{"compound": "Ca₄Pd₃RhF₁₆", "space_group": "P1̄, triclinic", "method": "PBE0", "average volume per atom [Å³ per atom]": 14.2}
{"compound": "MnTaO₄", "space_group": "I4₁md, tetragonal", "method": "r2SCAN+U", "average volume per atom [Å³ per atom]": 11.2}